{"compound": "Sr₅Rh₁₉P₁₂", "space_group": "P6̄2m", "method": "r2SCAN meta-GGA", "N(E_F) [per eV per atom]": 0.59}
{"compound": "Hf₅Al₂C₃", "space_group": "R3̄m", "method": "r2SCAN meta-GGA", "Hf 5d partial density of states at the Fermi level per eV per Hf atom": 0.37, "Al 3p partial density of states at the Fermi level per eV per Al atom": 0.14, "C 2p partial density of states at the Fermi level per eV per C atom": 0.038}
{"compound": "Sc₂PdAl", "space_group": "P4/mmm", "method": "r2SCAN meta-GGA", "occupation n_3d per Sc atom": 1.8, "E_F-referenced center of mass of the occupied Sc 3d partial DOS [eV]": -2.06, "occupation n_4d per Pd atom": 9.2, "E_F-referenced center of mass of the occupied Pd 4d partial DOS [eV]": -3.56, "occupation n_3p per Al atom": 2.6, "E_F-referenced center of mass of the occupied Al 3p partial DOS [eV]": -2.46}
{"compound": "BaC₂", "space_group": "C2/c", "method": "r2SCAN with spin–orbit coupling", "spin-orbit-induced spin splitting in the valence band [meV]": 0.00, "valence-band spin-splitting coefficient α [eV Å]": 0.00, "spin splitting Δ_CB [meV]": 0.00, "SOC-induced spin-splitting parameter α (conduction band) [eV Å]": 0.00}